DFT results

Formula	Space group	Theory	Result
Ti3GeN2	P63/mmc	r²SCAN	spread of the superconducting gap over the Fermi surface in r2SCAN, with any correction for spin-orbit coupling 54 %; London penetration depth without defects in r2SCAN, with any correction for spin-orbit coupling 67 nm; coherence length without defects in r2SCAN, with any correction for spin-orbit coupling 108 nm; product of λ and the phonons' mean square energy in r2SCAN, with any correction for spin-orbit coupling 857 meV²; logarithmic mean energy of the phonons that couple in r2SCAN, with any correction for spin-orbit coupling 31.3 meV; depairing current density without defects 20.5 MA/cm²
Nb8Ru	I4/mmm	r²SCAN	spread of the superconducting gap over the Fermi surface in r2SCAN, with any correction for spin-orbit coupling 42 %; London penetration depth without defects in r2SCAN, with any correction for spin-orbit coupling 41 nm; coherence length without defects in r2SCAN, with any correction for spin-orbit coupling 83 nm; product of λ and the phonons' mean square energy in r2SCAN, with any correction for spin-orbit coupling 266 meV²; logarithmic mean energy of the phonons that couple in r2SCAN, with any correction for spin-orbit coupling 16.5 meV; thermodynamic critical field at 0 K 73 mT
Sc2NiGaSi5	Amm2	r²SCAN	spread of the superconducting gap over the Fermi surface in r2SCAN, with any correction for spin-orbit coupling 70 %; London penetration depth without defects 55 nm; coherence length without defects in r2SCAN, with any correction for spin-orbit coupling 263 nm; product of λ and the phonons' mean square energy in r2SCAN, with any correction for spin-orbit coupling 346 meV²; logarithmic mean energy of the phonons that couple in r2SCAN, with any correction for spin-orbit coupling 21.3 meV
Tb3Ni4Si4	Immm	r²SCAN	spread of the superconducting gap over the Fermi surface in r2SCAN, with any correction for spin-orbit coupling 57 %; London penetration depth without defects in r2SCAN, with any correction for spin-orbit coupling 62 nm; coherence length without defects in r2SCAN, with any correction for spin-orbit coupling 179 nm; product of λ and the phonons' mean square energy in r2SCAN, with any correction for spin-orbit coupling 248 meV²; logarithmic mean energy of the phonons that couple in r2SCAN, with any correction for spin-orbit coupling 14.9 meV
YB2C2	P4/mbm	r²SCAN	spread of the superconducting gap over the Fermi surface in r2SCAN, with any correction for spin-orbit coupling 31 %; London penetration depth without defects in r2SCAN, with any correction for spin-orbit coupling 46 nm; coherence length without defects in r2SCAN, with any correction for spin-orbit coupling 262 nm; product of λ and the phonons' mean square energy in r2SCAN, with any correction for spin-orbit coupling 1471 meV²; logarithmic mean energy of the phonons that couple in r2SCAN, with any correction for spin-orbit coupling 39.0 meV
rock-salt InAs	-	r²SCAN	spread of the superconducting gap over the Fermi surface in r2SCAN, with any correction for spin-orbit coupling 55 %; London penetration depth without defects in r2SCAN, with any correction for spin-orbit coupling 42 nm; coherence length without defects in r2SCAN, with any correction for spin-orbit coupling 60 nm; product of λ and the phonons' mean square energy in r2SCAN, with any correction for spin-orbit coupling 147 meV²; logarithmic mean energy of the phonons that couple in r2SCAN, with any correction for spin-orbit coupling 9.7 meV
Sc3Zr5N8	R-3m	r²SCAN	spread of the superconducting gap over the Fermi surface in r2SCAN, with any correction for spin-orbit coupling 42 %; London penetration depth without defects in r2SCAN, with any correction for spin-orbit coupling 38 nm; coherence length without defects in r2SCAN, with any correction for spin-orbit coupling 116 nm; product of λ and the phonons' mean square energy in r2SCAN, with any correction for spin-orbit coupling 1147 meV²; logarithmic mean energy of the phonons that couple in r2SCAN, with any correction for spin-orbit coupling 35.8 meV
Al3Ge	Pm-3m	r²SCAN	spread of the superconducting gap over the Fermi surface in r2SCAN, with any correction for spin-orbit coupling 32 %; London penetration depth without defects in r2SCAN, with any correction for spin-orbit coupling 22 nm; coherence length without defects in r2SCAN, with any correction for spin-orbit coupling 129 nm; product of λ and the phonons' mean square energy in r2SCAN, with any correction for spin-orbit coupling 340 meV²; logarithmic mean energy of the phonons that couple in r2SCAN, with any correction for spin-orbit coupling 12.5 meV
Nb4ZnSi	P4/mcc	r²SCAN	spread of the superconducting gap over the Fermi surface in r2SCAN, with any correction for spin-orbit coupling 65 %; London penetration depth without defects in r2SCAN, with any correction for spin-orbit coupling 70 nm; coherence length without defects in r2SCAN, with any correction for spin-orbit coupling 151 nm; product of λ and the phonons' mean square energy in r2SCAN, with any correction for spin-orbit coupling 204 meV²; logarithmic mean energy of the phonons that couple in r2SCAN, with any correction for spin-orbit coupling 16.8 meV; thermodynamic critical field at 0 K 24 mT
Sc2ZnS	Cmcm	r²SCAN	spread of the superconducting gap over the Fermi surface in r2SCAN, with any correction for spin-orbit coupling 89 %; London penetration depth without defects in r2SCAN, with any correction for spin-orbit coupling 70 nm; coherence length without defects in r2SCAN, with any correction for spin-orbit coupling 442 nm; product of λ and the phonons' mean square energy in r2SCAN, with any correction for spin-orbit coupling 166 meV²; logarithmic mean energy of the phonons that couple 14.2 meV
SrLa2Ga6	P6/mmm	r²SCAN	spread of the superconducting gap over the Fermi surface in r2SCAN, with any correction for spin-orbit coupling 37 %; London penetration depth without defects in r2SCAN, with any correction for spin-orbit coupling 83 nm; coherence length without defects in r2SCAN, with any correction for spin-orbit coupling 129 nm; product of λ and the phonons' mean square energy in r2SCAN, with any correction for spin-orbit coupling 94 meV²; logarithmic mean energy of the phonons that couple in r2SCAN, with any correction for spin-orbit coupling 9.1 meV
pyrite-type RhSe2	-	r²SCAN	spread of the superconducting gap over the Fermi surface in r2SCAN, with any correction for spin-orbit coupling 77 %; London penetration depth without defects in r2SCAN, with any correction for spin-orbit coupling 67 nm; coherence length without defects in r2SCAN, with any correction for spin-orbit coupling 27 nm; product of λ and the phonons' mean square energy in r2SCAN, with any correction for spin-orbit coupling 264 meV²; logarithmic mean energy of the phonons that couple 14.1 meV